DFT results

rev-vdW-DF2 predicts that SiClF2 adsorbed on Si-terminated NbSi2(10-12) has a shortest Si-Nb distance (adsorbate Si, surface Nb) of 2.60 Å, a shortest Cl-Nb distance (adsorbate Cl, surface Nb) of 2.85 Å, a F–Si bond distance in the adsorbate of 1.62 Å and a Si–Cl bond distance in the adsorbate of 2.22 Å.